Crystal  Space group  Case  Method  Remark  Result
added nitrogen atom in amorphous Ti37Al27C36  -  in one cell, at the most stable site, with nearby atoms Al 2.06, Ti 2.06, Ti 2.09, Ti 2.09, Ti 2.10, Ti 2.14 Å away, without zero-point energy  r²SCAN  not checked against measurements; a most stable site has a host atom moved to another place, and a lower one may have been missed; a learned potential made the glass  solution energy E_sol at the lowest-energy site (per atom, referenced to N2 gas) -2.09 eV
zinc-blende cadmium telluride  -  complex formed by a H interstitial defect and a Cd vacancy defect (H_i–Vac_Cd), ground-state structure at each charge state q  HSE06  not checked against measurements  relaxation volume in charge state -1 with the Fermi level at the valence band maximum -16.2 Å3; relaxation volume of the defect with charge -1, electron chemical potential at the CBM -30.0 Å3; strain derivative of the defect formation energy, dE_f/dε, for biaxial tension in the (001) plane, q = -1, E_F at the VBM 28 meV/%; rate of change of the formation energy with uniaxial-stress tensile strain along [110], q = -1, Fermi energy at the valence band edge, lowest value over orientations 10 meV/%; maximum strain derivative of the defect formation energy over orientations, uniaxial tension along [110], charge state -1, Fermi level at the VBM 18 meV/%
monoclinic zirconia  -  substitutional Au on the Zr site (AuZr), overall spin moment 1 μB when the defect charge is 0, 0 μB when it is -1  DD-r²SCAN  one charge is never the lowest (negative U); the host also self-traps holes; such barriers missed their lab check, and real ones can be far lower  hole capture barrier from Marcus theory (initial charge state -1) 0.00 eV
a-GaZnO (Ga:Zn = 5:1)  -  12 O atoms (those within 4 Å of the defect) at an O vacancy holding one H (charge +1; as H on metal; the missing O was bonded to 2 Ga and 1 Zn; nearest metals Ga at 2.0 Å, Ga at 2.0 Å, Zn at 2.6 Å, Ga at 3.1 Å and Ga at 3.3 Å)  r²SCAN  not checked against measurements; a learned potential made the glass; without the cell's charged background, about 0.2 eV higher per unit of positive charge  mean initial-state ΔE_B(O 1s) relative to the same atoms with no defect 0.17 eV
gas-phase abstraction Cu(P(CH3)3)(acac) + O → Cu(P(CH2)(CH3)2)(acac) + OH  -  acac: acetylacetonate  ωB97X-D3(BJ)  -  entropy of reaction at 298 K and 1 bar 19.4 J/(mol K); ΣZPE(products) − ΣZPE(reactants) -11.5 kJ mol⁻¹
Cu  Fm-3m  in uniaxial strain normal to (100), lateral lattice held  PBEsol  past the first instability in r2SCAN  true stress σ at a tensile strain of 15% 21.2 GPa
NH2/H-terminated Si(100)-(2×1) (one of each per dimer, all NH2 on the same side of the dimer row)  -  Ta atom (bonded to 5 Cl, and to N of the surface) of intact adsorbed TaCl5, coverage 0.85 × 10¹⁴ cm⁻²  PBEsol ΔSCF on r²SCAN+rVV10 geometries  its lab check passed, but had no case like this; its calibration, in a metal, may not carry over; less sure, as electrons probably drifted into a level that the hole pulls down; less sure for a transition metal in a compound  binding energy E_b of the tantalum 4f7/2 level with respect to the vacuum level of the surface without adsorbates (calibrated to one measured line) 29.94 eV
amorphous In-Ga-Zn oxide (In:Ga:Zn = 3:1:1)  -  O atom (bonded to 3 In and 1 Ga; 2.88 Å from the defect) at an O vacancy (charge 0; the missing O was bonded to 3 In; nearest metals In at 1.7 Å, In at 1.9 Å, In at 2.0 Å, In at 3.6 Å and Zn at 3.7 Å)  r²SCAN  not checked against measurements; a learned potential made the glass; with the core hole its sign may differ  initial-state ΔBE(O 1s) vs. the O mean in the defect-free film 0.38 eV; initial-state chemical shift of the O 1s XPS binding energy from the same atom's defect-free value 0.17 eV
zinc-blende SiGe  F-43m  Fe on Si's site, an ordered alloy, charge -2, spin 2, about Td symmetry, nucleus: Ge with 4 Si at 2.40 Å, 8.21 Å from the atom with the most spin, mean of 24 alike  r²SCAN on HSE06 geometries  -  net spin within the atom's Voronoi cell -0.002 electrons
ceria (CeO2)  Fm-3m  substitutional Sc on the Ce site (ScCe), overall spin moment 1 μB when the defect charge is 0, 0 μB when it is -1  HISS  the host itself traps this carrier about as well; this method missed its lab check  ε(0/−) − E_v 1.22 eV; E_c − ε(0/−) 3.06 eV
H-Ge(111) surface with each top Ge atom singly terminated  -  etch step (*Ge)SiHF2 → *GeH + SiF2(g) (SiF2 leaving), 1.25 nm² surface cell  HSE06-D3(BJ)//r²SCAN+rVV10 with a CCSD(T) cluster correction  r2SCAN+rVV10 missed its lab check on desorption  ΔE for the reaction giving separated products 1.84 eV
lutetium-doped ZrO2 in the polar Pca2_1 phase, Lu on 6.25% of cation sites with compensating V_O on 1.56% of O sites  -  (001)-oriented film at 0% epitaxial strain, biaxial, one Zr30Lu2O63 special quasirandom structure, uniform switching through the t-phase  PBEsol  the same calculation in r2SCAN+rVV10 missed its lab check; real films switch at far lower fields  intrinsic coercive field from the maximum slope of the switching path, forward 8.0 MV/cm; intrinsic switching field from the maximum slope of the energy path, backward 6.7 MV/cm